{"formula": "monoclinic LiMgScWN4", "sg": "Pc", "xc": "r2SCAN", "clamped-ion dielectric permittivity ε(∞)": 5.77, "lowest optical phonon frequency ω_opt(Γ) [cm-1]": 89, "highest zone-centre vibrational frequency including the LO shift [cm-1]": 890}
{"formula": "hexagonal InTiS2", "sg": "P63/mmc", "case": "temperature: 300", "xc": "self-consistent phonons (a learned potential corrected by r2SCAN, on DFT's structure as the potential relaxed it when warm)", "lowest static phonon frequency in the supercell at room temperature (SCPH, r2SCAN-corrected potential) [cm-1]": -4, "static frequency of the softest cell-doubling mode at room temperature (SCPH, r2SCAN-corrected potential) [cm-1]": 10, "lowest static optical phonon frequency at Γ (SCPH, r²SCAN-corrected potential, 300 K) [cm-1]": 13, "lattice anharmonicity σ for thermal plus zero-point displacements at room temperature by SCPH with an r2SCAN-corrected machine-learning force field": 0.27, "V(300 K) from SCPH with an ML potential corrected to r²SCAN [Å^3/atom]": 21.74, "SCPH lattice vibrational free energy at room temperature (r2SCAN-corrected machine-learned force field) [meV/atom]": -20.6}
{"formula": "Li2Ag", "sg": "P6/mmm", "xc": "PBEsol", "ΔEf [eV atom⁻¹]": -0.15}
{"formula": "monoclinic NaAlSi6O(CN2)4N6", "sg": "P21", "xc": "PBE0", "lowest optical phonon frequency ω_opt(Γ) [cm-1]": 27, "highest zone-centre vibrational frequency including the LO shift [cm-1]": 2414}
{"formula": "orthorhombic CdZn(CN2)2", "sg": "I212121", "xc": "r2SCAN+rVV10", "bulk modulus B [GPa]": 62}
{"formula": "trigonal Ga2As2Te5", "sg": "P-3m1", "xc": "rev-vdW-DF2", "volume [Å^3/atom]": 29.4}
{"formula": "GaMo2ReO8", "sg": "Cm", "xc": "HSE06", "calculated E_gap [eV]": 2.21}
{"formula": "hexagonal Ho5CuBi3", "sg": "P63/mcm", "case": "wavelength: 633, thickness: 10", "xc": "r2SCAN", "lowest principal plasma energy [eV]": 1.73, "principal plasma energy ratio ħω_p,mid/ħω_p,max": 0.57, "optical reflectivity at a wavelength of 633 nm [%]": 42, "quasi-static Q_LSPR (−ε1/ε2) at 633 nm": 0.00, "L* colour parameter": 72, "a* (redness/greenness)": -1}
{"formula": "ZnSb2", "sg": "P21/c", "case": "temperature: 300", "xc": "r2SCAN", "r2SCAN BTE lattice thermal conductivity along c at room temperature [W/mK]": 8.80}
{"formula": "orthorhombic TiAl9", "sg": "Cmmm", "xc": "r2SCAN", "bulk modulus B [GPa]": 102}
{"formula": "tetragonal BaOs4B4", "sg": "P42/n", "case": "(110) surface", "xc": "r2SCAN", "work function Φ [eV]": 2.07}
{"formula": "trigonal HgSbP", "sg": "P3m1", "xc": "r2SCAN+rVV10", "net magnetic moment μ [μ_B/atom]": 0.00}
{"formula": "CaPtHf2O6", "sg": "Cmmm", "xc": "r2SCAN", "density [g/cm^3]": 8.86, "energy relative to competing phases [meV/atom]": 62, "cohesive energy per atom [eV atom⁻¹]": 6.77}
{"formula": "Fe3InO6", "sg": "Ia-3", "xc": "r2SCAN+U", "net magnetic moment μ [μ_B/atom]": 0.00}
{"formula": "triclinic Ti8Ta5N15", "sg": "P-1", "xc": "r2SCAN, from the optical spectrum", "Drude plasma energy ħω_p [eV]": 2.92}
{"formula": "orthorhombic ZnIrSbSeS", "sg": "Pca21", "xc": "HSE06", "calculated minimum direct energy gap [eV]": 2.21}